| compound | symmetry | case | theory | remark | result |
|---|---|---|---|---|---|
| aqueous cleavage of the Ge-Ge bond of Ge(OH)2-Ge on an edge of a ten-atom cage cut from germanium and capped with H, as on a (100) face (a cluster model of germanium) by F⁻ | - | 3 additional explicit H₂O, etchant at 1 mol L⁻¹, associative reaction path | r2SCAN-D4/SMD//B3LYP-D4 | this method missed its lab check; the change with temperature is unreliable; ωB97M-V's barriers for Ge and SiGe are far above those from measured etch rates | log10 of the reaction rate per bond in 1/s from the Eyring equation at 80 °C with 1 M etchant -3.6 |
| 2H-MoS2 | P63/mmc | C on S's site next to C on S's site, 2H polytype, at the measured lattice, charge 0, D3h symmetry, local vibrational mode: the 2nd highest of 5, shared by the defect's C and C, 2-fold degenerate | HSE | - | harmonic vibrational wavenumber 708 1/cm |
| Ge–Si bond cleavage in Ge(SiH3)2(OH)-SiH3 (a cluster model of SiGe) by HF together with H3O⁺ in aqueous solution | - | with 3 extra waters treated explicitly, 1 mol L⁻¹ preassembled etchant, direct pathway involving no adduct | ωB97M-V/SMD//B3LYP-D4 | this method missed its lab check; the change with temperature is unreliable; ωB97M-V's barriers for Ge and SiGe are far above those from measured etch rates | Gibbs energy of activation at 80 °C taken as the largest increase from the reactants or any preceding minimum 172.8 kJ/mol; base-10 logarithm of the per-bond Eyring rate in s⁻¹ at 80 °C and a pre-associated etchant concentration of 1 mol L⁻¹ -12.7 |
| Si–O scission in Si(OH)F2-OH by HF(aq) | - | 3 additional explicit H₂O, etchant at 1 mol L⁻¹, associative reaction path | ωB97M-V/SMD//B3LYP-D4 | this method missed its lab check | ΔE_elec of the reactant complex vs. separated reactants -32.4 kJ/mol; relative electronic energy of the product complex (separated reactants set to zero) -39.3 kJ/mol |
| amorphous oxide with a metal composition of In:Ga:Zn = 2:3:1 | - | Ga atom (bonded to 4 O; 3.90 Å from the defect) (the higher in shift of 2 such) at an O vacancy (charge 0; the missing O was bonded to 1 In and 2 Ga; nearest metals Ga at 1.7 Å, Ga at 1.8 Å, In at 2.6 Å, In at 3.2 Å and Zn at 3.5 Å) | r²SCAN | not checked against measurements; a learned potential made the glass; with the core hole its sign may differ | initial-state Ga 1s core-level shift (CLS) from the mean Ga binding energy in the defect-free film -0.08 eV; initial-state ΔBE(Ga 1s) vs. the same atom without the defect -0.01 eV |
| w-AlN | - | pair made of Zn at the Al position and Li at the Al position, charge -1, spin 1, about Cs symmetry, nucleus: N with 2 Al at 1.86 Å, 1 Zn at 1.98 Å and 1 Li at 2.15 Å, 3.49 Å from the atom with the most spin | HSE | - | isotropic ¹⁴N hfcc 10.2 MHz; ¹⁴N anisotropic hyperfine constant b (A∥ = a + 2b) 16.9 MHz; ¹⁴N nuclear quadrupole coupling constant 5.47 MHz; electric field gradient asymmetry parameter 0.09; net unpaired spin inside the atomic Voronoi polyhedron 0.736 electrons; integrated s spin density inside the atomic PAW sphere 0.017 electrons |
| O vacancy near the interface of SiO2 on Si0.75Ge0.25(001) strained to Si | - | 5.7 Å into the amorphous SiO2 from interface 1, total charge +1, reaction: Si-H-Si → Si-Si + H on a nearby anion | r2SCAN + harmonic transition-state theory | one path at one site in one model; only H's modes are counted; no tunnelling; not checked against measurements | H/D KIE for the forward step at 125 °C 1.7; H/D KIE for the forward step at 400 °C 1.5 |
| gaseous NbCl4(OSiMe3) | - | name: tetrachloro(trimethylsiloxo)niobium | ωB97M-V//ωB97X-D3(BJ) | - | chlorine 3p content of the orbital vacated by vertical electron removal 99 %; √⟨r²⟩ of the orbital emptied upon vertical ionization 2.4 Å |